DFT results

With PBEsol, we obtain for Al4CuNi2(010) (Amm2) (4.1 Å slab) an electronic DOS in a window of about ±0.2 eV centered on the Fermi energy of 0.630 states/eV per atom.
Calculations on Cu3Au-type Ir3V with r2SCAN+SOC yield an electronic DOS in a window of about ±0.2 eV centered on the Fermi energy of 0.506 states/eV per atom and an average electron speed at the Fermi level of 4.809 10⁵ m/s.
Calculations on the (110) surface of PtGaAl4 (I41/amd) (4.2 Å film) with r²SCAN yield an electronic DOS in a window of about ±0.2 eV centered on the Fermi energy of 0.365 states/eV per atom.
With HSE06, we obtain for BCo2ScSi (I4mm) an electronic DOS in a window of about ±0.2 eV centered on the Fermi energy of 0.264 states/eV per atom.